Computed values

| formula | system | theory | remark | result |
|---|---|---|---|---|
| short-circuited V(111)/ZrO2(111)/V(111) capacitor with the film in the ferroelectric Pca2_1 phase | 6 cation monolayers, strained bcc V fitted to the film, sharp single-domain model, polarization zero in cubic fluorite, layer 1 at the interface polarization points away from | r²SCAN+rVV10 | not checked against measurements; an electrode reconstructed | density of states at the Fermi level in cation plane 1 0.12 per eV per cation; density of states at the Fermi level in cation plane 2 0.0067 per eV per cation; density of states at the Fermi level in cation plane 3 0.00047 per eV per cation; density of states at the Fermi level in cation plane 4 0.00046 per eV per cation; density of states at the Fermi level in cation plane 5 0.0081 per eV per cation; density of states at the Fermi level in cation plane 6 0.13 per eV per cation |
| a-InZnO (In:Zn = 1:5) | O atom (bonded to 4 Zn; 3.38 Å from the defect) at interstitial H (charge +1; as a hydroxyl; nearest metals Zn at 2.3 Å, Zn at 2.4 Å, In at 2.5 Å, In at 2.7 Å and Zn at 2.9 Å) | LAK on r²SCAN geometries | such values missed their lab check; a learned potential made the glass | quadrupole coupling C_Q of ¹⁷O -1.63 MHz |